compound	space group	functional	heat of formation [eV/atom]
KNi2Co2Se4	I-4m2	r2SCAN+rVV10	-0.44
HfSi3C4	R3m	GGA-PBE	-0.11
intermetallic YTiIr	#129	GGA-PBE	-0.71
VOF	#40	r2SCAN+rVV10	-2.99